Computed values

With RPBE//r2SCAN+rVV10, we obtain for the reaction La-O-H* + TiCl4 → La-O-TiCl3* + HCl (next cycle's ligand exchange; following O-H* + LaCp3 → O-La(C5H5)2* + CpH and then O-La(C5H5)2* + H2O → O-La(C5H5)(OH)* + CpH and then O-La(C5H5)(OH)* + H2O → O-La(OH)2* + CpH; the grafted La is bonded to two O and two OH of the surface) on OH-terminated α-cristobalite SiO2(101) with 4.9 OH nm⁻² as single silanols (computational cell spanning 1.63 nm^2) (remark: r2SCAN+rVV10 missed its lab check on barriers; a lower path may exist; the starting surface has a lower form) an activation energy from the adsorbed state of 0.53 eV, an energy of the transition state with respect to the infinitely separated reactants of -0.23 eV, a reverse barrier height measured from the adsorbed product state of 0.22 eV and a largest energy rise from any state to any later state along the reaction coordinate, including product desorption of 0.53 eV.
With r2SCAN+rVV10, we obtain for the etch step (*Si)2SiCl2 + Br(g) → (*Si)SiBrCl2 + *Si• (Br• breaking the Si-Si back bond; once the site has reacted with 1 Cl2) on silicon (100)-(2×1) with a single chlorine on each dimer atom (in-plane supercell area: 1.18 nm2) (remark: this method missed its lab check on barriers; includes the strain of a crowded layer; semilocal DFT tends to lower or remove radicals' barriers; the path was followed in a higher electronic state) an activation energy from the adsorbed state of 0.09 eV and an activation energy of the reverse reaction of 1.73 eV.
With HSE06-D3(BJ)//r2SCAN+rVV10, we obtain for the etch step (*As)(*AsCl)(*Cl)2InCl → the surface without it + InCl3(g) (InCl3 leaving; once the site has reacted with 3 Cl2) on bare InAs(110) (1.57 nm² cell) (remark: not checked against measurements; the products lie above the transition state; the saddle covers only part of the step) an E_a of 0.69 eV and a maximum energy climb along the path through desorption, from any state to a later one of 1.85 eV.
Calculations on the etch step (*Ge)SiH(OH)2 + HF(g) → *GeH + SiHF(OH)2(g) (HF breaking the last Si-Ge back bond) on Ge(111), with one H on each top Ge atom (1.25 nm² cell) with HSE06-D3(BJ)//r2SCAN+rVV10 (remark: r2SCAN+rVV10 missed its lab check on barriers) yield an activation energy from the adsorbed state of 1.60 eV, an E_TS (relative to separated reactants) of 1.16 eV and an activation energy of the reverse reaction starting from the adsorbed products of 2.37 eV.